Simulation summary

r2SCAN gives Pt$_{5}$Rh$_{5}$Co$_{2}$ (space group #12) a D(E$_{F}$) of 1.08 per eV per atom.
r2SCAN predicts that Y2Cu3AgGa4 (space group P-4m2) has a D(E$_{F}$) of 0.44 per eV per atom.
r2SCAN predicts that ScCaSe$_{2}$ (space group #166) has a D(E$_{F}$) of 0.48 per eV per atom.
r2SCAN predicts that Al$_{3}$Au$_{5}$ (space group #8) has a D(E$_{F}$) of 0.21 per eV per atom.